Computed values

(411) Ti4Ni4Ge7 surface (space group I4/mmm, no. 139), nonmagnetic calculation; r²SCAN; surface formation energy: 1.57 J m⁻²